Simulation summary

At the PBEsol level, the (100) surface of arsenopyrite FeAsS (film 15.6 angstroms in thickness) (remark: doubtful) shows an EA of 4.66 eV.